DFT (r2SCAN) run on MgZnO2 [Pmc21], neutral Mg vacancy, 32-atom cell, from the pure elements finished: E_form = 8.98 eV
hybrid DFT (HSE06) run on AlGa5P2Sb4 [P1, triclinic], neutral P-on-Sb antisite defect (next to 4 Ga), 24-atom supercell, referenced to the pure elements (remark: doubtful: it includes the strain energy of another functional's geometry) finished: E_form = -0.28 eV